We ran r²SCAN on interstitial carbon (C_i) in 4H-SiC (4H phase, q = -2, C lattice site with 4 C–Si distances of 1.89 Å) (remark: such values missed their lab check) and found that its initial-state C 1s binding-energy shift from the perfect crystal (one atom 0.0 Å from the defect's centre) is -2.31 eV, its initial-state C 1s binding-energy shift from the perfect crystal (one atom 1.5 Å from the defect's centre) is -1.73 eV, its initial-state C 1s binding-energy shift from the perfect crystal (one atom 2.4 Å from the defect's centre) is -1.44 eV, its initial-state C 1s binding-energy shift from the perfect crystal (one atom 2.6 Å from the defect's centre) is -1.30 eV, its initial-state C 1s binding-energy shift from the perfect crystal (one atom 2.7 Å from the defect's centre) is -1.08 eV and its initial-state C 1s binding-energy shift from the perfect crystal (one atom 2.9 Å from the defect's centre) is -0.87 eV.

We ran r²SCAN on the arsenic-carbon pair (As_C–C_i) in cubic diamond (C) (net charge -1 e) (remark: such values missed their lab check) and found that its initial-state C 1s binding-energy shift from the perfect crystal (one atom 1.1 Å from the defect's centre) is -2.84 eV, its initial-state C 1s binding-energy shift from the perfect crystal (one atom 1.2 Å from the defect's centre, the lower in value of 2 sorts there) is -5.98 eV, its initial-state C 1s binding-energy shift from the perfect crystal (one atom 1.2 Å from the defect's centre, the higher in value of 2 sorts there) is -4.33 eV, its initial-state C 1s binding-energy shift from the perfect crystal (mean over 2 atoms 2.1 Å from the defect's centre) is -1.15 eV, its initial-state C 1s binding-energy shift from the perfect crystal (mean over 2 atoms 2.2 Å from the defect's centre) is -1.62 eV and its initial-state C 1s binding-energy shift from the perfect crystal (mean over 2 atoms 2.5 Å from the defect's centre) is -1.17 eV.